a-Si0.77Na0.23O1.66; r2SCAN+rVV10 (remark: a learned potential made the glass); density: 2.304 g/cc; elastic modulus: 57.4 GPa; cation coordination number (mean): 4.26; bond length (mean): 1.847 Å; formation energy: -2.87 eV per atom
amorphous Al76Si24 oxynitride with 49% N; r2SCAN+rVV10 (remark: a learned potential made the glass); density: 3.111 g/cc; elastic modulus: 204 GPa; cation coordination number (mean): 4.28; bond length (mean): 1.823 Å; formation energy: -2.18 eV per atom
amorphous Sc29Hf27La27Al17 oxide; r2SCAN+rVV10 (remark: a learned potential made the glass); density: 6.126 g/cc; elastic modulus: 111 GPa; cation coordination number (mean): 5.99; bond length (mean): 2.191 Å; formation energy: -3.68 eV per atom
a-Zr0.4Hf0.3Si0.3O2; r2SCAN+rVV10 (remark: a learned potential made the glass); density: 5.700 g/cc; elastic modulus: 112 GPa; cation coordination number (mean): 5.66; bond length (mean): 2.018 Å; formation energy: -3.44 eV per atom
amorphous silicon magnesium oxynitride (Mg/(Si+Mg) = 0.2, N/(N+O) = 0.39); r2SCAN+rVV10 (remark: a learned potential made the glass); density: 2.777 g/cc; elastic modulus: 140 GPa; cation coordination number (mean): 4.15; bond length (mean): 1.773 Å; formation energy: -2.16 eV per atom
a-Nb0.78Ga0.15Si0.07O2.32; r2SCAN+rVV10 (remark: a learned potential made the glass); density: 4.221 g/cc; elastic modulus: 70.4 GPa; cation coordination number (mean): 5.23; bond length (mean): 1.916 Å; formation energy: -2.74 eV per atom
amorphous Al67Si33 oxide; r2SCAN+rVV10 (remark: a learned potential made the glass); density: 2.842 g/cc; elastic modulus: 114 GPa; cation coordination number (mean): 4.28; bond length (mean): 1.747 Å; formation energy: -3.10 eV per atom
a-Al0.66Mg0.25P0.09O1.465; r2SCAN+rVV10 (remark: a learned potential made the glass); density: 2.953 g/cc; elastic modulus: 123 GPa; cation coordination number (mean): 4.48; bond length (mean): 1.838 Å; formation energy: -3.08 eV per atom
amorphous Sb25As15Se60; a learned potential; density: 4.828 g/cc; total atom concentration: 32.65 atoms/nm³; average coordination number: 2.536
a-Si–As–Se (30 at.% Si, 30 at.% As and 40 at.% Se); r2SCAN+rVV10 (remark: a learned potential made the glass); density: 3.603 g/cc; elastic modulus: 21.2 GPa; average coordination number: 2.90; bond length (mean): 2.361 Å; formation energy: -0.188 eV per atom
a-Ti0.71Si0.29O2; r2SCAN+rVV10 (remark: a learned potential made the glass); density: 3.365 g/cc; elastic modulus: 90.4 GPa; cation coordination number (mean): 4.96; bond length (mean): 1.848 Å; formation energy: -3.17 eV per atom
amorphous Co0.46Ni0.29Zr0.16Mo0.09 alloy; r²SCAN (remark: a learned potential made the glass); density: 8.612 g/cc; average coordination number: 12.2; bond length (mean): 2.636 Å; formation energy: -0.00862 eV per atom
a-Ga0.69Sn0.31O1.655; r2SCAN+rVV10 (remark: a learned potential made the glass); density: 5.768 g/cc; elastic modulus: 130 GPa; cation coordination number (mean): 5.06; bond length (mean): 1.960 Å; formation energy: -1.91 eV per atom
amorphous Fe0.7Co0.05P0.25 alloy; r²SCAN (remark: a learned potential made the glass); density: 7.087 g/cc; average coordination number: 12.0; bond length (mean): 2.544 Å; formation energy: -0.161 eV per atom
amorphous Fe0.7Si0.06P0.24 alloy; r²SCAN (remark: a learned potential made the glass); density: 6.862 g/cc; average coordination number: 11.8; bond length (mean): 2.542 Å; formation energy: -0.167 eV per atom
amorphous Sn59Zn25Mg10W6 oxide; r2SCAN+rVV10 (remark: a learned potential made the glass); density: 6.247 g/cc; elastic modulus: 116 GPa; cation coordination number (mean): 5.39; bond length (mean): 2.036 Å; formation energy: -1.86 eV per atom
amorphous silicon yttrium magnesium aluminum oxynitride (Y/(Si+Y+Mg+Al) = 0.19, Mg/(Si+Y+Mg+Al) = 0.18, Al/(Si+Y+Mg+Al) = 0.12, N/(N+O) = 0.18); r2SCAN+rVV10 (remark: a learned potential made the glass); density: 3.331 g/cc; elastic modulus: 113 GPa; cation coordination number (mean): 4.65; bond length (mean): 1.927 Å; formation energy: -2.81 eV per atom
a-Al0.92Si0.08O1.54; r2SCAN+rVV10 (remark: a learned potential made the glass); density: 3.189 g/cc; elastic modulus: 164 GPa; cation coordination number (mean): 4.62; bond length (mean): 1.805 Å; formation energy: -3.20 eV per atom
a-Hf0.45Sr0.36Mg0.13Al0.06O1.48; r2SCAN+rVV10 (remark: a learned potential made the glass); density: 6.459 g/cc; elastic modulus: 94.0 GPa; cation coordination number (mean): 5.85; bond length (mean): 2.260 Å; formation energy: -3.46 eV per atom
a-Al0.58Ta0.42O1.92; r2SCAN+rVV10 (remark: a learned potential made the glass); density: 5.600 g/cc; elastic modulus: 109 GPa; cation coordination number (mean): 4.94; bond length (mean): 1.876 Å; formation energy: -3.12 eV per atom
a-Ga0.27Ge0.16Te0.41Se0.16; r2SCAN+rVV10 (remark: a learned potential made the glass); density: 5.153 g/cc; elastic modulus: 28.7 GPa; average coordination number: 3.12; bond length (mean): 2.619 Å; formation energy: -0.251 eV per atom
amorphous Zn42Ga30Sn14W14 oxide; r2SCAN+rVV10 (remark: a learned potential made the glass); density: 5.966 g/cc; elastic modulus: 91.2 GPa; cation coordination number (mean): 4.76; bond length (mean): 1.951 Å; formation energy: -1.87 eV per atom
a-Zr0.63Al0.27Hf0.1O1.865; r2SCAN+rVV10 (remark: a learned potential made the glass); density: 5.497 g/cc; elastic modulus: 137 GPa; cation coordination number (mean): 6.03; bond length (mean): 2.063 Å; formation energy: -3.56 eV per atom
amorphous Fe0.51Co0.28B0.21 alloy; r²SCAN (remark: a learned potential made the glass); density: 7.663 g/cc; average coordination number: 12.3; bond length (mean): 2.445 Å; formation energy: 0.00225 eV per atom
a-Si0.39Sr0.39Ta0.22O1.72; a learned potential; density: 4.563 g/cc; total atom concentration: 66.48 atoms/nm³; mean coordination number (CN) of cations: 5.591
amorphous Ti0.52Cu0.48 alloy; r²SCAN (remark: a learned potential made the glass); density: 6.352 g/cc; average coordination number: 12.2; bond length (mean): 2.734 Å; formation energy: 0.0229 eV per atom
amorphous As60S33.2Se6.8; a learned potential; density: 3.633 g/cc; total atom concentration: 35.89 atoms/nm³; average coordination number: 2.60
amorphous Ni59Si18Zr16Al7; r²SCAN (remark: a learned potential made the glass); density: 7.269 g/cc; average coordination number: 11.9; bond length (mean): 2.615 Å; formation energy: -0.496 eV per atom
a-Ta0.62Ba0.38O1.93; r2SCAN+rVV10 (remark: a learned potential made the glass); density: 6.795 g/cc; elastic modulus: 58.5 GPa; cation coordination number (mean): 6.38; bond length (mean): 2.344 Å; formation energy: -3.19 eV per atom
amorphous silicon aluminum oxynitride (Al/(Si+Al) = 0.3, N/(N+O) = 0.3); r2SCAN+rVV10 (remark: a learned potential made the glass); density: 2.748 g/cc; elastic modulus: 136 GPa; cation coordination number (mean): 4.08; bond length (mean): 1.713 Å; formation energy: -2.37 eV per atom
amorphous Co0.39Fe0.34B0.22P0.05 alloy; r²SCAN (remark: a learned potential made the glass); density: 7.643 g/cc; average coordination number: 12.1; bond length (mean): 2.420 Å; formation energy: -0.0546 eV per atom
a-Ga0.44Si0.3Zn0.26O1.52; r2SCAN+rVV10 (remark: a learned potential made the glass); density: 4.065 g/cc; elastic modulus: 83.8 GPa; cation coordination number (mean): 4.22; bond length (mean): 1.835 Å; formation energy: -2.23 eV per atom